W₂MoReS₈ (P-6m2); r²SCAN+D3(BJ); volume 17.9 Å³ per atom